Within DFT-LDA, cubic indium monophosphide [F-43m, cubic] is found to have a longitudinal sound velocity v_l (polycrystalline) of 4.895 km/s, an aggregate shear-wave velocity V_S of 2.646 km/s and a Debye temperature from elastic wave velocities of 301.1 K. Experiment gives InP (F-43m) a longitudinal speed of sound of 5.13 km/s (zincblende, 300 K), a transverse speed of sound of 3.103 km/s (zincblende, 300 K, one of two shear modes) and a Debye temperature of 321 K. The (001) surface plane of HfCoGe [Pnma, orthorhombic] (7.1-Å-thick slab) was studied in DFT-LDA (remark: doubtful: it includes the strain energy of another functional's geometry), where its surface energy σ equals 2.57 J m-2. Within rVV10, a sheet of V2Pt3Se5Te5 [Cm] (1 layer) is found to have an energy of cleavage of 0.51 J m-2. Hf4SnS10 [C2/m, monoclinic] was studied in rev-vdW-DF2, where its effective mass of electrons equals 0.52 mₑ. La3Y2LuO9 [P3m1, trigonal] was studied in MACE-MPA-0+D3(BJ) (machine-learned potential), where its Hill-averaged shear modulus G_H equals 30.53 GPa, its Young's modulus (Voigt–Reuss–Hill average) equals 82.84 GPa, its elastic stiffness coefficient c11 equals 126.2 GPa, its elastic stiffness coefficient c12 equals 86.86 GPa, its elastic stiffness coefficient c13 equals 45.60 GPa and its elastic stiffness coefficient c33 equals 281.0 GPa. Hf4Ir4Co4ZnIn3 [P-43m, cubic] was studied in DFT (PBEsol), where its DOS near E_F (about ±0.4 eV) equals 0.450 states/eV per atom, its spin polarization around the Fermi energy equals 26.68 % and its maximum spin magnetic moment on a single atom equals 0.819 μ_B. Mo5Pt4 [I4/mmm, tetragonal] was studied in DFT (r2SCAN), where its atomic volume equals 15.3 A^3/atom. Li replacing Au in YbAu4 [C2/m, monoclinic] (1/24 substitution) was studied in DFT (PBEsol), where its substitution energy E_sub equals -0.45 eV. Within DFT (r2SCAN), the (11-20) surface of Sn2Ge3C [P3m1] (3.9 Å film) is found to have a surface energy σ of 0.64 J m-2. Within DFT (PBEsol), Sm3SbO3 [C2/m, monoclinic] is found to have a magnetic moment of 2.24 μ_B/atom. La3Rh2In2Ga [Amm2, orthorhombic] was studied in WC (remark: doubtful: it includes the strain energy of another functional's geometry), where its ΔE_mix vs. P-62m La3Rh2In3 and P-62m La3Rh2Ga3 equals 1.037 meV/atom. Within DFT (r2SCAN), Ni5AlIn2 [Cmmm, orthorhombic] is found to have a unit cell dimension a of 6.780 angstrom, a lattice parameter b of 7.837 angstrom, a cell length c of 3.946 angstrom, a density of 8.714 g/cm3, a mean distance to the closest neighbouring atom of 2.536 angstrom and a mean Al–neighbor distance (12 nearest neighbors) of 2.663 angstrom. Within hybrid DFT (HSE06), Pt2Cu4Al [Cm] is found to have an atomic volume of 13.5 A^3/atom. A neutral Mo-site vacancy (site 1 of 4) in V3Mo5N8 [P2/m, monoclinic] (cell size N_atoms = 32) was studied in hybrid DFT (HSE06), where its DOS near E_F (about ±0.4 eV) equals 0.278 states/eV per atom. The (001) surface plane of Au2Ag8In [C2/m, monoclinic] (18.7-Å-thick slab) was studied in AM05, where its work function φ equals 4.04 eV. ordered Mg0.25Cd0.125Zn0.625O [P3m1, trigonal] was studied in hybrid DFT (HSE06), where its unit cell dimension a equals 3.290 angstrom and its cell length c equals 21.19 angstrom. Within optB86b-vdW, K5LiAs2 [R-3m] is found to have an atomic volume of 31.9 A^3/atom. Ti2Mo3 [R-3m, rhombohedral] was studied in r2SCAN+rVV10, where its DOS near E_F (about ±0.4 eV) equals 0.969 states/eV per atom. Within r2SCAN+rVV10, Ca substituting for Mg in Mg2AgAlS4 [I-42m] (1 in 16) is found to have a calculated largest spacing between adjacent energy levels near the Fermi level of 2.893 eV and a calculated HOMO-LUMO gap of 2.893 eV. HgIn2PbICl3 [Cm, monoclinic] was studied in DFT (PBEsol), where its m_h* (harmonic average over directions) equals 0.472 mₑ and its ΔE_mix vs. C2/m HgIn2PbCl4 and C2/m HgIn2PbI4 equals 4.904 meV/atom. A neutral O vacancy (next to 2 Zn) in Sr2ZnO3 [Immm] (30-atom cell) was studied in hybrid DFT (HSE06), where its calculated largest spacing between adjacent energy levels near the Fermi level equals 1.349 eV and its calculated HOMO-LUMO gap equals 0.589 eV. Within HISS+SOC, the (010) surface plane of SrMg2O3 [Immm, orthorhombic] (4.1-Å-thick slab) (remark: doubtful: it includes the strain energy of another functional's geometry) is found to have a surface energy σ of 0.99 J m-2. Within BEEF-vdW, Sr2Zr3O8 [C2/m, monoclinic] is found to have a m_h* (harmonic average over directions) of 2.351 mₑ. Within DFT (r2SCAN), Cs2Rb2K4PdPt3Te8 [P1, triclinic] is found to have a ΔE_mix vs. C2 CsRbK2Pt2Te4 and C2 CsRbK2Pd2Te4 of 0.890 meV/atom.